Task: estimate the r²SCAN+rVV10 result for Y2TeS2 (Immm, No. 71).
Answer: r2SCAN Boltzmann-transport lattice thermal conductivity κl along the best-conducting direction at 300 K 5.47 W/mK

Task: estimate the r²SCANh result for CaV3O8 (P21/m) (remark: the magnetic order is undecided).
Answer: largest atomic magnetic moment 0.42 μB, saturation magnetization 0.08 T and energy of the lowest non-ferromagnetic order relative to the ferromagnetic state 0.0 meV per magnetic atom

Q: What does r2SCAN give for Sc6MnBi2 intermetallic (P-62m, No. 189)?
A: The formation enthalpy is -0.5 eV atom⁻¹.

Q: What does perturbation theory (r²SCAN) give for beryllium phosphide (BeP2) (C2/c, No. 15)?
A: The high-frequency dielectric constant ε∞ used in the AMSET calculation is 9.0.

Task: estimate the Boltzmann equation in the hybrid HSE06 result for Ca3GaN3 (P63/m).
Answer: proportion of lattice thermal conductivity due to interband phonon tunnelling at 300 K (Boltzmann transport, HSE06) 3.77 %, HSE06 Boltzmann-transport lattice thermal conductivity anisotropy (highest/lowest direction) at 300 K 1.25, HSE06 Boltzmann-transport lattice thermal conductivity κl along the poorest-conducting direction at 300 K 6.76 W/mK, mean ratio of phonon linewidth to phonon frequency at 300 K from the Boltzmann equation with HSE06 force constants 1.56 % and κl,avg (HSE06, T = 300 K) 7.31 W/mK

Q: What does r2SCAN give for the (001) facet of aluminum vanadium oxide (Al2VO5) (Cmcm, No. 63)?
A: The WF is 5.7 eV.

Q: What does r²SCAN+rVV10 give for the (001) surface of PbTe2 (I4/mcm)?
A: The WF is 3.5 eV.

Q: What does r²SCAN+rVV10 give for Pt2Te3 (R-3m)?
A: The bulk modulus B is 64 GPa.

Task: estimate the Meep, on r²SCAN result for Y2MgPd3 (P-3m1).
Answer: polarization extinction ratio (PER) of the wire grid at 365 nm 15.9 dB and WGP transmittance at 365 nm 65 %

Q: What does r²SCANh give for Ca3In2Ge3O12 (Ia-3d, No. 230)?
A: The calculated energy gap is 4.5 eV.

Task: estimate the Boltzmann equation in r²SCAN result for cesium neodymium cadmium telluride (CsNdCdTe3) (Cmcm, No. 63).
Answer: wave-like tunneling fraction of the lattice thermal conductivity at 300 K from the Boltzmann transport equation with r2SCAN 10.43 %, ratio of maximum to minimum directional lattice thermal conductivity at 300 K from the Boltzmann transport equation with the r2SCAN functional 3.89, lattice thermal conductivity along the least conductive direction at 300 K (BTE, r2SCAN) 0.28 W/mK, average phonon broadening relative to mode frequency at 300 K from the BTE with the r2SCAN functional 2.93 % and lattice thermal conductivity (κxx + κyy + κzz)/3 at 300 K in r2SCAN 0.70 W/mK

Task: estimate the r2SCAN result for Th4GeAs3 (Pm-3m, No. 221).
Answer: phonon-limited resistivity at 300 K along the most conductive direction (r2SCAN) 18.46 μΩ cm